compound, case, theory, remark, result
gaseous POCl⁻, "doublet, anion of: chlorooxophosphorus", ωB97X-D3(BJ), -, Hirshfeld atomic charge of P -0.12 e; Hirshfeld atomic charge of O -0.48 e; Hirshfeld atomic charge of Cl -0.41 e; Hirshfeld spin population on the P atom 0.71; Hirshfeld spin population on the O atom 0.23; Hirshfeld spin population on the Cl atom 0.06
"amorphous MoO3 slab with a surface OH density of 4.1 per nm², modeling the native oxide on molybdenum", "reaction OH* + H2 → H* + H2O, 1.46 nm² cell, gas at 10 Pa", transition-state theory on r2SCAN+rVV10, this method missed its lab check on barriers; a higher saddle may lie on the way; a lower path may exist; one patch of a glass that a learned potential made, "Arrhenius activation energy at 250 °C, relative to the adsorbed state 1.32 eV; log10(ν / s⁻¹) of the reaction out of the adsorbed state at 250 °C 11.0; log10[k(250 °C)/s⁻¹] for the adsorbed precursor state reacting -1.7; log10 of the rate constant of the reverse reaction in s⁻¹ at 250 °C 12.4; log10 γ (γ = reaction probability per collision) at 250 °C -17.9"
H_i in a-In-Zn-O (In:Zn = 1:3), "charge -1, as a hydroxyl whose O is bonded to Zn at 2.05 Å, In at 2.21 Å, Zn at 2.25 Å, with the next O 2.51 Å from H", DFT-r2SCAN, a learned potential made the glass; this method's wavenumbers just missed their lab check, harmonic O-H stretching frequency 3128 1/cm; O–H bond length 0.989 Å; H Bader charge 0.48 e
interstitial O near the interface of amorphous SiO2 on amorphous InGaZnO4, "0.4 Å into the amorphous InGaZnO4 from interface 2, bonded to 1 O + 1 Si at charge +1, bonded to 1 Si + 1 Zn at charge -2", DFT-r2SCAN, one site in one model; the defect moves or rebonds away from this site; the same calculation in HSE06 missed its lab check, "Hubbard U of the defect level, U_eff, with q = 0 as the middle charge state 0.98 eV"